- BaIn2P2 [P21/m]: r²SCAN+rVV10 crystal density 5.24 g/cc, decomposition energy ΔE_d (compound minus competing phases) -15 meV atom⁻¹, cohesive energy (E_coh) 3.69 eV atom⁻¹
- Cd4TeSe3 [Pmm2]: r²SCAN+rVV10 formation energy from the elements -0.67 eV atom⁻¹
- CaCuIn₄ [Cmcm, No. 63]: r2SCAN formation energy from the elements -0.32 eV atom⁻¹
- Mo₅Ge₃ [I4/mcm, No. 140]: r2SCAN mean atomic volume 15.0 Å³ per atom
- V₅C₂ (150) [C2/m, No. 12]: r2SCAN workfunction 3.42 eV
- FeGaGe [Fmmm, No. 69]: r2SCAN mean atomic volume 14.6 Å³ per atom
- LaAgO2 [R-3m]: r²SCANh formation energy from the elements -2.39 eV atom⁻¹
- YInSe3 [R3m], (10-17) surface: r2SCAN surface energy σ 0.47 J/m²
- Zn₅SeS₄ [I4̄, No. 82]: r²SCAN+rVV10 formation energy from the elements -0.94 eV atom⁻¹
- In₅As₃Se₃ (010) [Cm, No. 8]: r²SCAN+rVV10 valence band maximum below the vacuum level 5.76 eV
- Ta4Nb2W3 [P-3m1]: r2SCAN rigidity modulus 64 GPa, E 175 GPa
- Nd₃CuGe₃ (201̄) [C2/m, No. 12]: r2SCAN r²SCAN adsorption energy E_ads of molecularly adsorbed CH₄ -0.16 eV
- CaMoO3 [Pnma], (100) surface: PBEsol workfunction 3.39 eV
- CaYAlO₄ [I4mm, No. 107]: r2SCAN ε_∞ (r2SCAN) 3.82
- CuZn₂InS₄ [Pmn2₁, No. 31]: DD-r²SCANH with spin-orbit coupling calculated band gap E_g 2.30 eV
- calcite-type AlBO₃: G0W0 with the Bethe-Salpeter equation (from r²SCAN) (remark: estimated for the indirect exciton, with the direct one at 8.24 eV) calculated optical band gap (G0W0-BSE) 8.11 eV